Computed values

G0W0@ωB97X-D3(BJ)//ωB97X-D3(BJ) run on gaseous Zn(OH)(hfac), name: (hexafluoroacetylacetonato)(hydroxo)zinc (remark: not checked against measurements) finished: binding energy of occupied level 2, counted from the highest, with levels of like energy grouped = 11.1 eV, binding energy of occupied level 3, counted from the highest, with levels of like energy grouped = 11.4 eV, binding energy of occupied level 4, counted from the highest, with levels of like energy grouped = 11.8 eV, binding energy of occupied level 5, counted from the highest, with levels of like energy grouped = 13.1 eV, binding energy of occupied level 6, counted from the highest, with levels of like energy grouped = 14.6 eV, binding energy of occupied level 7, counted from the highest, with levels of like energy grouped = 14.9 eV
r²SCAN on HSE06 geometries run on Ga1 In1 O4 Zn1 (space group P2/m), W at the In position, Ga and Zn ordered in rows, charge +2, spin 1/2, on the In site with 6 O at a mean 2.19 Å, about Ci symmetry, nucleus: Ga with 5 O at 1.86 to 2.11 Å, 3.64 Å from the atom with the most spin, mean of 2 alike (remark: sensitive to the k-mesh; the isotropic part lacks core polarization; in a test radical the isotropic part was over 25% off the all-electron value) finished: isotropic hyperfine parameter a(⁶⁹Ga) = 33.4 MHz, ⁶⁹Ga anisotropic hyperfine parameter b (A∥ = a + 2b) = 1.45 MHz
r²SCAN+rVV10 run on unsupported 6-cation-layer Hf0.5Zr0.5O2 (100) slab cleaved from the antipolar Pbca phase, cations ordered in alternating Hf and Zr planes, 2 NH3 added to each face of the 27 Å² surface cell, Miller indices for a 10.0 × 5.2 × 5.1 Å cell (remark: not checked against measurements) finished: cation interlayer relaxation Δd_1,2 vs. bulk (counted from the surface inward, top and bottom averaged) = -1.4 %, cation interlayer relaxation Δd_2,3 vs. bulk (counted from the surface inward, top and bottom averaged) = 0.1 %, cation interlayer relaxation Δd_3,4 vs. bulk (counted from the surface inward, top and bottom averaged) = -0.1 %
PBEsol ΔSCF on r²SCAN+rVV10 geometries run on pristine Rh(111), C atom (in CH3; bonded to 3 H, and to 3 Rh of the surface; one of 2 alike) of the adsorbed product of the step AlMe2* → AlMe* + Me* (earlier: AlMe3 monomer dissociates at its bond to Me), θ = 1.01 nm⁻² (remark: not checked against measurements; the product may have lower forms) finished: C 1s CLS (reference: C bonded to 3 H and Al in TMAl gas, WF of the adsorbate-free surface added) = -0.09 eV
RPBE run on S diffusion along the coincidence interface of Cu(111) with Ru(0001), matched at 13:12 surface cells, rotated by 16.1°, Ru strained by -2.7% and -2.7% (remark: the same calculation in r2SCAN missed its lab check; an idealized interface) finished: relative energy of substitutional S, referenced to the most stable S state there = 0.00 eV, energy of substitutional S paired with an Cu-site vacancy, relative to the lowest-energy S state there = 0.21 eV, energy penalty for S as an interstitial or interstitialcy relative to its most stable state there = 0.40 eV
DFT (PBEsol) run on (Nd, Al) co-substituted perovskite BaTiO3 (2 Nd on Ba sites and 2 Al on Ti sites per 8 formula units), monoclinic Cm, one special quasirandom structure, stress-free, pseudocubic axes a ≤ b ≤ c (remark: not checked against measurements) finished: a = 3.916 angstrom, unit-cell edge length b = 3.931 angstrom, cell length c = 3.931 angstrom, volume per f.u. = 60.52 Å3, mean octahedron–anion–octahedron bond angle = 174.8 deg, maximum deviation of the cell angles from 90° = 0.1 deg
r²SCAN+rVV10//rev-vdW-DF2 run on the reaction HfCpNCl2* → HfCpCl2* + N* on Hf/N-terminated HfN(100) (remark: the same calculation in rev-vdW-DF2 missed its lab check; the saddle has no imaginary mode on a rigid slab) finished: activation energy from the adsorbed reactant = 2.09 eV
HISS run on oxygen vacancy with added hydrogen near the interface between HfO2 and (001) silicon, a-HfO2 region, 1.1 Å from interface 1 (top face of Si(001) facing HfO2) (remark: one site in one model; shallow levels aren't counted; includes a wider rearrangement of the stack; its depth differs with its charge) finished: thermodynamically stable charge state with the Fermi level at the Si valence band maximum = 1 e, q at EF = E_CBM of Si = -1 e